Computed values

With HSEsol, we obtain for an isolated sheet of ordered Sb2S1.5Te1.5 (remark: doubtful) an ionization potential of 6.26 eV.
Calculations on an isolated sheet of CdSe with PBEsol yield an ionization potential of 5.08 eV.